{"formula": "CdSb₂I₂", "sg": "No. 166", "xc": "r2SCAN+D4", "crystallographic density Dx [g/cm³]": 5.50, "decomposition energy (negative if stable) [meV per atom]": 41}
{"formula": "copper zinc platinum oxide Cu₄ZnPt₃O₈", "sg": "No. 12", "xc": "r2SCAN+U", "crystallographic density Dx [g/cm³]": 9.16, "decomposition energy (negative if stable) [meV per atom]": 35}
{"formula": "gold scandium oxide AuScO₂", "sg": "No. 166", "xc": "r²SCAN", "crystallographic density Dx [g/cm³]": 8.24, "decomposition energy (negative if stable) [meV per atom]": 18, "atomisation energy per atom [eV atom⁻¹]": 5.71}
{"formula": "Ti₆O₉(BO₃)N", "sg": "No. 174", "xc": "r²SCAN", "crystallographic density Dx [g/cm³]": 3.94, "decomposition energy (negative if stable) [meV per atom]": 160, "atomisation energy per atom [eV atom⁻¹]": 6.63}
{"formula": "scandium magnesium iridium antimonide Sc₂MgIr₂Sb₂", "sg": "No. 115", "xc": "r²SCAN", "crystallographic density Dx [g/cm³]": 9.25, "decomposition energy (negative if stable) [meV per atom]": 82, "atomisation energy per atom [eV atom⁻¹]": 4.97}
{"formula": "LiCu₂Si₃P₃S₃", "sg": "No. 144", "xc": "r2SCAN+rVV10", "crystallographic density Dx [g/cm³]": 3.16, "decomposition energy (negative if stable) [meV per atom]": 39, "atomisation energy per atom [eV atom⁻¹]": 4.22}
{"formula": "BaNi2P8", "sg": "Fm-3m", "xc": "r²SCAN", "crystallographic density Dx [g/cm³]": 3.95, "decomposition energy (negative if stable) [meV per atom]": 200, "atomisation energy per atom [eV atom⁻¹]": 3.84, "N(EF) [per eV per atom]": 0.89}
{"formula": "rhombohedral antimony", "xc": "optB86b-vdW", "crystallographic density Dx [g/cm³]": 6.52, "decomposition energy (negative if stable) [meV per atom]": 0, "N(EF) [per eV per atom]": 0.06, "experiment": "density = 6.69 g/cm³ (hexagonal, 293 K)"}
{"formula": "MgNi2Sc7ON7H2", "sg": "Pmmm", "xc": "r²SCAN", "crystallographic density Dx [g/cm³]": 4.58, "decomposition energy (negative if stable) [meV per atom]": 63, "atomisation energy per atom [eV atom⁻¹]": 5.77, "N(EF) [per eV per atom]": 0.09}
{"formula": "B2 VTc", "xc": "r²SCAN", "crystallographic density Dx [g/cm³]": 9.10, "decomposition energy (negative if stable) [meV per atom]": -96, "atomisation energy per atom [eV atom⁻¹]": 5.92, "N(EF) [per eV per atom]": 0.32}
{"formula": "LiGa₂SbTe₂", "sg": "No. 119", "xc": "r2SCAN+rVV10", "crystallographic density Dx [g/cm³]": 4.99, "decomposition energy (negative if stable) [meV per atom]": 19, "atomisation energy per atom [eV atom⁻¹]": 3.11}
{"formula": "LiBeSb", "sg": "P63mc", "xc": "r2SCAN+rVV10", "crystallographic density Dx [g/cm³]": 4.54, "decomposition energy (negative if stable) [meV per atom]": 6, "atomisation energy per atom [eV atom⁻¹]": 3.10}
{"formula": "tantalum chromium nickel boride TaCrNiB₂", "sg": "No. 44", "xc": "r²SCAN", "crystallographic density Dx [g/cm³]": 10.49, "decomposition energy (negative if stable) [meV per atom]": 57, "atomisation energy per atom [eV atom⁻¹]": 6.21, "N(EF) [per eV per atom]": 0.23}
{"formula": "platinum silver hydride Pt₂Ag₅H₄", "sg": "No. 65", "xc": "r2SCAN+D4", "crystallographic density Dx [g/cm³]": 11.26, "decomposition energy (negative if stable) [meV per atom]": 41, "N(EF) [per eV per atom]": 0.16}
{"formula": "BaZn2P2", "sg": "P-3m1", "xc": "r²SCAN", "crystallographic density Dx [g/cm³]": 4.97, "atomisation energy per atom [eV atom⁻¹]": 3.15}
{"formula": "ZnGe4P2", "sg": "I41/amd", "xc": "r2SCAN+rVV10", "crystallographic density Dx [g/cm³]": 4.72, "decomposition energy (negative if stable) [meV per atom]": 40, "atomisation energy per atom [eV atom⁻¹]": 3.69}
{"formula": "NaLiV₂Mo₂O₁₂", "sg": "No. 146", "xc": "r2SCAN+rVV10", "crystallographic density Dx [g/cm³]": 4.19, "decomposition energy (negative if stable) [meV per atom]": 63, "atomisation energy per atom [eV atom⁻¹]": 5.56}
{"formula": "Si₃P₄", "sg": "No. 11", "xc": "r²SCAN", "crystallographic density Dx [g/cm³]": 1.65, "decomposition energy (negative if stable) [meV per atom]": 52, "atomisation energy per atom [eV atom⁻¹]": 4.06}
{"formula": "WSi₂O₇", "sg": "No. 205", "xc": "r²SCAN", "crystallographic density Dx [g/cm³]": 4.13, "decomposition energy (negative if stable) [meV per atom]": 50, "atomisation energy per atom [eV atom⁻¹]": 6.41}
{"formula": "calcium copper silicide CaCu₂Si₂", "sg": "No. 139", "xc": "r2SCAN+rVV10", "crystallographic density Dx [g/cm³]": 4.66, "decomposition energy (negative if stable) [meV per atom]": -35, "atomisation energy per atom [eV atom⁻¹]": 4.46, "N(EF) [per eV per atom]": 0.29}
{"formula": "Ti₃Nb₃SbTe₁₃", "sg": "No. 160", "xc": "r2SCAN+rVV10", "crystallographic density Dx [g/cm³]": 7.64, "decomposition energy (negative if stable) [meV per atom]": 39, "atomisation energy per atom [eV atom⁻¹]": 4.12}
{"formula": "sodium tin sulfide Na₂Sn₂S₃", "sg": "No. 199", "xc": "r2SCAN+rVV10", "crystallographic density Dx [g/cm³]": 3.72, "decomposition energy (negative if stable) [meV per atom]": 55, "atomisation energy per atom [eV atom⁻¹]": 3.48}
{"formula": "SrPt2AuO6", "sg": "Cmmm", "xc": "r²SCAN", "crystallographic density Dx [g/cm³]": 10.00, "decomposition energy (negative if stable) [meV per atom]": 90, "atomisation energy per atom [eV atom⁻¹]": 4.40, "N(EF) [per eV per atom]": 0.25}
{"formula": "Mn₂Ni₈Ga₃Al₂Si", "sg": "No. 99", "xc": "r²SCAN", "crystallographic density Dx [g/cm³]": 7.70, "decomposition energy (negative if stable) [meV per atom]": 41, "atomisation energy per atom [eV atom⁻¹]": 4.46, "N(EF) [per eV per atom]": 0.48}